Within harmonic transition-state theory on rev-vdW-DF2, cleavage of NH2* into NH* and H* on Rh(211) with 9.4 NH per nm² preadsorbed (cell cross-section 1.07 nm^2) (remark: this method missed its lab check on clean surfaces' barriers) is found to have a log10(k_f/s⁻¹) at 200 °C of -3.4, a log10(k_f/s⁻¹) at 300 °C of -0.5, a log10(k_f/s⁻¹) at 400 °C of 1.5 and a log10 k_b (s⁻¹ per site, unit coverages) at 300 °C of 5.5.

Within harmonic transition-state theory on r²SCAN+rVV10//rev-vdW-DF2, the reaction Mo(C6H6)* → Mo(cyclo[CCHCHCHCHCH])* + H* on Mo(321) (remark: the same calculation in rev-vdW-DF2 missed its lab check on barriers; an adsorbate's ring lies on the surface, and has nearly left its metal; the barrier may be too low, as DFT didn't follow the whole path) is found to have a log10(k_f/s⁻¹) at 200 °C of 5.8, a log10(k_f/s⁻¹) at 300 °C of 7.1, a log10(k_f/s⁻¹) at 400 °C of 8.0 and a log10 k_b (s⁻¹ per site, unit coverages) at 300 °C of 2.2.

Within harmonic transition-state theory on rev-vdW-DF2, the dissociation of adsorbed CH2CHCH2 into adsorbed CH2CHCH and H on the Co/Si-terminated CoSi2(110) surface (remark: this method missed its lab check on barriers) is found to have a log10(k_f/s⁻¹) at 200 °C of 6.3, a log10(k_f/s⁻¹) at 300 °C of 7.4, a log10(k_f/s⁻¹) at 400 °C of 8.2 and a log10 k_b (s⁻¹ per site, unit coverages) at 300 °C of 5.3.

Within harmonic transition-state theory on r²SCAN+rVV10//rev-vdW-DF2, the reaction HfF4* + Si* → HfF3* + SiF* on Si-terminated HfSi(210) (axes b < c < a) (remark: the same calculation in rev-vdW-DF2 missed its lab check on barriers; the saddle is only one stage's, and another may be higher; the barrier may be too low, as DFT didn't follow the whole path; DFT didn't follow the whole path) is found to have a log10 of the forward rate coefficient in s⁻¹ per surface site at 200 °C, for unit coverages of the reactants of -1.4, a log10 of the forward rate coefficient in s⁻¹ per surface site at 300 °C, for unit coverages of the reactants of 1.1, a log10 of the forward rate coefficient in s⁻¹ per surface site at 400 °C, for unit coverages of the reactants of 2.9 and a log10 k_b (s⁻¹ per site, unit coverages) at 300 °C of 11.7.

Within harmonic transition-state theory on rev-vdW-DF2, the splitting of surface-bound CH3CH(CH3)NCHCH3 into surface-bound CH3CH(CH3)NCCH3 and one hydrogen adatom on the nickel/silicon-terminated (010) face of NiSi (b the shortest axis, c the longest) (remark: this method missed its lab check on barriers) is found to have a log10(k_f/s⁻¹) at 200 °C of 6.9, a log10(k_f/s⁻¹) at 300 °C of 8.1, a log10(k_f/s⁻¹) at 400 °C of 8.9, a log10 k_b (s⁻¹ per site, unit coverages) at 300 °C of 6.5 and a log10 γ at 300 °C, γ = reaction probability per gas-surface collision of 0.0.

the reaction Al(N(CH3)2)3I* → Al(N(CH3)2)2I* + N(CH3)2* on Al/Cu-terminated θ-CuAl2(101) was studied in harmonic transition-state theory on r²SCAN+rVV10//rev-vdW-DF2 (remark: the same calculation in rev-vdW-DF2 missed its lab check on barriers), where its log10(k_f/s⁻¹) at 200 °C equals 11.7, its log10(k_f/s⁻¹) at 300 °C equals 11.9, its log10(k_f/s⁻¹) at 400 °C equals 12.1 and its log10 k_b (s⁻¹ per site, unit coverages) at 300 °C equals 4.0.

Within harmonic transition-state theory on RPBE//rev-vdW-DF2, SiH3CH3* → SiH2CH3* + H* over Si-terminated NiSi2(111) in the presence of 1.7 PF3 per nm² (cell cross-section 1.15 nm^2) (remark: the reactant is unbound in this method, so this means little) is found to have a log10(k_f/s⁻¹) at 200 °C of 0.4, a log10(k_f/s⁻¹) at 300 °C of 2.3 and a log10(k_f/s⁻¹) at 400 °C of 3.6.

H elimination from adsorbed Ru(dmbd)(CO)3, Ru(dmbd)(CO)3* → Ru(CH3C(CH2)C(CH2)CH2)(CO)3* + H*, on Ru(10-15) at a CO precoverage of 5.9 nm⁻² (1.69 nm² cell, dmbd: 2,3-dimethylbutadiene) was studied in harmonic transition-state theory on r²SCAN+rVV10//rev-vdW-DF2 (remark: the same calculation in rev-vdW-DF2 missed its lab check on clean surfaces' barriers; may be too fast, as any rise to the separated fragments isn't counted), where its log10(k_f/s⁻¹) at 200 °C equals 9.9, its log10(k_f/s⁻¹) at 300 °C equals 10.4 and its log10(k_f/s⁻¹) at 400 °C equals 10.7.

Within harmonic transition-state theory on RPBE//rev-vdW-DF2, Ir(CH3C(O)CHC(CH2)O)(CO)2* → Ir(CO)2* + CH3C(O)CHC(CH2)O* on Ir(100) (remark: no saddle was found on the path) is found to have a log10(k_f/s⁻¹) at 200 °C of 8.8, a log10(k_f/s⁻¹) at 300 °C of 9.7, a log10(k_f/s⁻¹) at 400 °C of 10.4 and a log10 k_b (s⁻¹ per site, unit coverages) at 300 °C of 8.3.

the reaction ScI3* + SiCl3* → ScI2* + SiCl3I* on Sc/Si-terminated ScSi(010) (axes c < a < b) was studied in harmonic transition-state theory on r²SCAN+rVV10//rev-vdW-DF2 (remark: the same calculation in rev-vdW-DF2 missed its lab check on barriers; close to its periodic image, so may depend on the cell's size; only an estimate, as no saddle converged; a reactant or product has no intact minimum; further bonds break past the saddle), where its log10 of the forward rate coefficient in s⁻¹ per surface site at 200 °C, for unit coverages of the reactants equals 4.6, its log10 of the forward rate coefficient in s⁻¹ per surface site at 300 °C, for unit coverages of the reactants equals 6.0 and its log10 of the forward rate coefficient in s⁻¹ per surface site at 400 °C, for unit coverages of the reactants equals 6.9.

Within harmonic transition-state theory on optB88-vdW//rev-vdW-DF2, the reaction H2* → 2 H* on Al-terminated Al3Ta(110) precovered with 8.6 CH3 per nm² (cell cross-section 1.4 nm^2) (remark: the same calculation in rev-vdW-DF2 missed its lab check on clean surfaces' barriers; the layer has a lower arrangement that the search missed; the saddle is mainly another motion than the bond's breaking) is found to have a log10(k_f/s⁻¹) at 200 °C of 3.5, a log10(k_f/s⁻¹) at 300 °C of 4.7, a log10(k_f/s⁻¹) at 400 °C of 5.6 and a log10 of the reactive sticking coefficient at 300 °C, neglecting site blocking by the layer of -6.8.

the reaction cyclo[CH(SiI2)CHCHCHCH]* → (Cp)* + SiI2* on Si/Ti-terminated C54-TiSi2(131) (axes a < b < c) was studied in harmonic transition-state theory on RPBE//rev-vdW-DF2, where its log10(k_f/s⁻¹) at 200 °C equals 7.0, its log10(k_f/s⁻¹) at 300 °C equals 8.1, its log10(k_f/s⁻¹) at 400 °C equals 8.9 and its log10 k_b (s⁻¹ per site, unit coverages) at 300 °C equals -1.5.

the reaction AlCl3F* → AlCl2F* + Cl* on Al-terminated D023-ZrAl3(110) was studied in harmonic transition-state theory on rev-vdW-DF2 (remark: this method missed its lab check on barriers; no saddle, as the path falls straight to the products), where its log10(k_f/s⁻¹) at 200 °C equals 13.0, its log10(k_f/s⁻¹) at 300 °C equals 13.1, its log10(k_f/s⁻¹) at 400 °C equals 13.1 and its log10 k_b (s⁻¹ per site, unit coverages) at 300 °C equals 8.5.

Within harmonic transition-state theory on RPBE//rev-vdW-DF2, the reaction Ti(N(CH3)2)2Cl2* → Ti(N(CH3)2)Cl2* + N(CH3)2* on Al-terminated Al3Ti(110) precovered with 8.6 Cl per nm² (1.4 nm² cell) (remark: the surface itself rearranges; the program warned about an electronic state; may include a further rebuilding of the surface; the layer is metastable; only an estimate, as no saddle converged; may be too fast, as any rise to the separated fragments isn't counted; the reactant is unbound in this method, so this means little) is found to have a log10(k_f/s⁻¹) at 200 °C of -16.3, a log10(k_f/s⁻¹) at 300 °C of -10.8 and a log10(k_f/s⁻¹) at 400 °C of -6.9.

the reaction HCN* → CN* + H* on Al-terminated NiAl(100) was studied in harmonic transition-state theory on optB88-vdW//rev-vdW-DF2 (remark: the same calculation in rev-vdW-DF2 missed its lab check on barriers), where its log10(k_f/s⁻¹) at 200 °C equals 1.7, its log10(k_f/s⁻¹) at 300 °C equals 3.8, its log10(k_f/s⁻¹) at 400 °C equals 5.4, its log10 k_b (s⁻¹ per site, unit coverages) at 300 °C equals 4.2 and its log10 γ at 300 °C, γ = reaction probability per gas-surface collision equals 0.0.

Within harmonic transition-state theory on optB88-vdW//rev-vdW-DF2, HBr* → Br* + H* on Si-terminated tetragonal MoSi2(112) with 6.5 Br/nm² precoverage (cell cross-section 1.24 nm^2) (remark: the same calculation in rev-vdW-DF2 missed its lab check on clean surfaces' barriers; the surface itself rearranges; the layer has a lower arrangement that the search missed) is found to have a log10(k_f/s⁻¹) at 200 °C of 7.9, a log10(k_f/s⁻¹) at 300 °C of 8.6 and a log10(k_f/s⁻¹) at 400 °C of 9.1.

the dissociation step *SiFN(CH3)2 → *N(CH3)2 + *SiF on the (0001) facet of Ti5Si3 terminated by both Si and Ti was studied in harmonic transition-state theory on optB88-vdW//rev-vdW-DF2 (remark: the same calculation in rev-vdW-DF2 missed its lab check on barriers; the program warned about an electronic state), where its log10(k_f/s⁻¹) at 200 °C equals -0.1, its log10(k_f/s⁻¹) at 300 °C equals 2.3, its log10(k_f/s⁻¹) at 400 °C equals 4.0 and its log10 k_b (s⁻¹ per site, unit coverages) at 300 °C equals 4.4.

Within harmonic transition-state theory on r²SCAN+rVV10//rev-vdW-DF2, CH3N(CH3)CH2C(CH3)O* → CH3N(CH3)CHC(CH3)O* + H* on Al/Cu-terminated η2-CuAl(001) (axes b < c < a) (remark: the same calculation in rev-vdW-DF2 missed its lab check on barriers; a much lower path may exist) is found to have a log10(k_f/s⁻¹) at 200 °C of 2.3, a log10(k_f/s⁻¹) at 300 °C of 4.4, a log10(k_f/s⁻¹) at 400 °C of 5.9, a log10 k_b (s⁻¹ per site, unit coverages) at 300 °C of 4.5 and a log10 γ at 300 °C, γ = reaction probability per gas-surface collision of 0.0.

the reaction SiH3CH3* → SiH2CH3* + H* on Co/Si-terminated CoSi(100) precovered with 1.9 (EtCp) per nm² (1.56 nm² cell) was studied in harmonic transition-state theory on rev-vdW-DF2 (remark: this method missed its lab check on clean surfaces' barriers; it may split as it lands), where its log10(k_f/s⁻¹) at 200 °C equals 11.8, its log10(k_f/s⁻¹) at 300 °C equals 12.0 and its log10(k_f/s⁻¹) at 400 °C equals 12.1.

the reaction Ti(CH3)Cp2* → Ti(CH3)(Cp)* + (Cp)* on Si-terminated TiSi(210) (axes b < c < a) was studied in harmonic transition-state theory on rev-vdW-DF2 (remark: this method missed its lab check on barriers; the barrier may be too low, as DFT didn't follow the whole path), where its log10(k_f/s⁻¹) at 200 °C equals 11.7, its log10(k_f/s⁻¹) at 300 °C equals 12.0, its log10(k_f/s⁻¹) at 400 °C equals 12.2 and its log10 k_b (s⁻¹ per site, unit coverages) at 300 °C equals 3.7.

Within harmonic transition-state theory on rev-vdW-DF2, the decomposition of adsorbed Mo(NH3)(PF3)3 to adsorbed Mo(NH3)(PF3)2 and PF3 over the Mo/N-terminated (001) surface of β-Mo2N (remark: this method missed its lab check on barriers; a lower path, on which other bonds change too, may exist; only an estimate, as no saddle converged) is found to have a log10(k_f/s⁻¹) at 200 °C of 7.4, a log10(k_f/s⁻¹) at 300 °C of 8.3, a log10(k_f/s⁻¹) at 400 °C of 8.9 and a log10 k_b (s⁻¹ per site, unit coverages) at 300 °C of 4.9.

Within harmonic transition-state theory on r²SCAN+rVV10//rev-vdW-DF2, the reaction HCl* → Cl* + H* on Al/Rh-terminated RhAl(110) precovered with 7.9 P per nm² (1.01 nm² cell) (remark: the same calculation in rev-vdW-DF2 missed its lab check on clean surfaces' barriers; the layer has a lower arrangement that the search missed; the surface itself rearranges; the search may have missed a lower arrangement of the layer) is found to have a log10(k_f/s⁻¹) at 200 °C of 12.0, a log10(k_f/s⁻¹) at 300 °C of 11.9, a log10(k_f/s⁻¹) at 400 °C of 11.9 and a log10 γ at 300 °C, γ = reaction probability per gas-surface collision of -0.1.

Within harmonic transition-state theory on optB88-vdW//rev-vdW-DF2, the reaction Si2Cl6* → SiCl2SiCl3* + Cl* on Ni-terminated δ-Ni2Si(100) (axes b < a < c) precovered with 13.4 Si per nm² (cell cross-section 1.05 nm^2) (remark: the same calculation in rev-vdW-DF2 missed its lab check on clean surfaces' barriers; the saddle is mainly another motion than the bond's breaking; may be too fast, as any rise to the separated fragments isn't counted) is found to have a log10(k_f/s⁻¹) at 200 °C of 7.2, a log10(k_f/s⁻¹) at 300 °C of 8.0, a log10(k_f/s⁻¹) at 400 °C of 8.6 and a log10 γ at 300 °C, γ = reaction probability per gas-surface collision of -2.7.

the reaction Al(dmap)(CH3)* → Al(dmap)* + CH3* on Al-terminated Ni2Al3(10-11) (dmap: 1-dimethylamino-2-propoxide) was studied in harmonic transition-state theory on r²SCAN+rVV10//rev-vdW-DF2 (remark: the same calculation in rev-vdW-DF2 missed its lab check on barriers), where its log10(k_f/s⁻¹) at 200 °C equals 5.4, its log10(k_f/s⁻¹) at 300 °C equals 6.6, its log10(k_f/s⁻¹) at 400 °C equals 7.5 and its log10 k_b (s⁻¹ per site, unit coverages) at 300 °C equals 5.8.

Within harmonic transition-state theory on RPBE//rev-vdW-DF2, Si3H8* → SiH3SiH2SiH2* + H* over Si-terminated NbSi2(10-12) in the presence of 3.9 N(CH3)2 per nm² (cell cross-section 1.53 nm^2) (remark: an adsorbed state may be short-lived; it may split as it lands; the surface itself rearranges; the layer rearranges into a higher form than its reference, and a lower one may exist; the reactant is unbound in this method, so this means little) is found to have a log10(k_f/s⁻¹) at 200 °C of -0.4, a log10(k_f/s⁻¹) at 300 °C of 1.3 and a log10(k_f/s⁻¹) at 400 °C of 2.5.

the reaction SiH3CH3* → CH3* + SiH3* on Ru/Si-terminated CsCl-type RuSi(110) precovered with 2.1 tmm per nm² (0.97 nm² cell, tmm: trimethylenemethane) was studied in harmonic transition-state theory on RPBE//rev-vdW-DF2 (remark: it may split as it lands; the surface itself rearranges), where its log10(k_f/s⁻¹) at 200 °C equals -11.5, its log10(k_f/s⁻¹) at 300 °C equals -7.3 and its log10(k_f/s⁻¹) at 400 °C equals -4.4.

Within harmonic transition-state theory on optB88-vdW//rev-vdW-DF2, the reaction Ta((CH3)3CN)(N(CH3)2)3(NH2)* → Ta((CH3)3CN)(N(CH3)2)3* + NH2* on N-terminated ε-TaN(10-11) (remark: the same calculation in rev-vdW-DF2 missed its lab check on barriers) is found to have a log10(k_f/s⁻¹) at 200 °C of 9.5, a log10(k_f/s⁻¹) at 300 °C of 9.9, a log10(k_f/s⁻¹) at 400 °C of 10.2 and a log10 k_b (s⁻¹ per site, unit coverages) at 300 °C of -0.1.

Within harmonic transition-state theory on RPBE//rev-vdW-DF2, the reaction Hf(N(CH3)2)Cp(NH)* + H* → HfCp(NH)* + HN(CH3)2* on Hf/N-terminated HfN(100) (remark: a lower minimum lies just before the saddle) is found to have a log10 of the forward rate coefficient in s⁻¹ per surface site at 200 °C, for unit coverages of the reactants of -6.5, a log10 of the forward rate coefficient in s⁻¹ per surface site at 300 °C, for unit coverages of the reactants of -3.0 and a log10 of the forward rate coefficient in s⁻¹ per surface site at 400 °C, for unit coverages of the reactants of -0.5.